DFT results

Compound  Symmetry  Method  Mean Bader effective charge QB of Y [e]  Mean Bader effective charge QB of Sc [e]  Mean Bader effective charge QB of Pt [e]  Mean Bader effective charge QB of Au [e]
AuPtScY  P4mm  r2SCAN  1.73  1.67  -1.84  -1.56